DFT results

r2SCAN+U predicts that Co3NiO4 in Pm-3m has a volume of 9.6 Å³/atom. DFT-PBEsol gives Nd2O7SbY in C2221 a volume of 14.2 Å³/atom. DFT-PBEsol predicts that normal spinel Mg2O4Ti has a volume of 10.5 Å³/atom. DFT-r2SCAN gives Cu3Ge in P63/mmc a volume of 13.3 Å³/atom. r2SCAN+rVV10 gives Cu2Se3SnTeZn in Cm a volume of 24.1 Å³/atom. DFT-r2SCAN gives Ba4Bi3ReO12 in R3c a volume of 17.6 Å³/atom. DFT-r2SCAN predicts that C4Mo4SnTi2Zn in P-6m2 has a volume of 12.5 Å³/atom. DFT-r2SCAN gives Cu4PtYb in F-43m a volume of 14.1 Å³/atom. DFT-r2SCAN predicts that Ni3Sb4Th3 in I-43d has a volume of 22.2 Å³/atom. r2SCAN+U+rVV10 predicts that CsMoO7Re in Cc has a volume of 15.8 Å³/atom. DFT-PBEsol predicts that Co3Ge in P-6m2 has a volume of 11.4 Å³/atom. DFT-r2SCAN predicts that CuFe3O12Sr4 in Im-3m has a volume of 11.2 Å³/atom.